{"compound": "monoclinic ordered Cu₂CdSi₀.₅Ge₀.₅S₄", "space_group": "Pm", "method": "WC", "remark": "doubtful: it includes the strain energy of another functional's geometry", "mixing energy relative to Cu₂CdSiS₄ and Cu₂CdGeS₄ in the Pmn21 structure [meV/atom]": 0.794}